Simulation summary

| formula | space group | theory | result |
|---|---|---|---|
| MnInAlTe4 (manganese indium aluminum telluride) | I-4 | DFT-HSE06 | theoretical least direct gap 2.04 eV |
| RbLiCrO4 (rubidium lithium chromium oxide) | P63 | DFT-r2SCAN | energy of formation -2.2 eV per atom |
| CsRuCl6 (cesium ruthenium chloride) | R-3 | r2SCAN+rVV10 | energy of formation -1.2 eV per atom |
| Pb2CuO2Cl2 | I4/mmm | r2SCAN+rVV10 | density 7.70 g/cm³; energy above competing phases 29 meV/atom; cohesive energy 3.89 eV/atom |
| TaNbCN | R3m | DFT-r2SCAN | volume 11 Å³ per atom |
| calcite LuBO3 | R-3c | DFT-HSE06 | theoretical band gap 7.0 eV |
| Lu2PaS4 | P2/m | DFT-r2SCAN | density 7.35 g/cm³; energy above competing phases 52 meV/atom; cohesive energy 5.94 eV/atom; states at Fermi level 0.44 per eV per atom |
| FeNi4Al3 intermetallic | Im-3m | DFT-r2SCAN | energy of formation -0.5 eV per atom |
| Sr2OsH6 (strontium osmium hydride) | Fm-3m | DFT-r2SCAN | density 5.58 g/cm³; cohesive energy 3.55 eV/atom |
| ScCrF6 (scandium chromium fluoride) | R-3 | r2SCAN+U | energy of formation -3.7 eV per atom |
| Ac4Te5Se | P21/m | r2SCAN+rVV10 | energy of formation -2.0 eV per atom |
| SrPdTl2 intermetallic | Cmcm | DFT-r2SCAN | density 9.69 g/cm³; energy above competing phases -34 meV/atom; states at Fermi level 0.49 per eV per atom |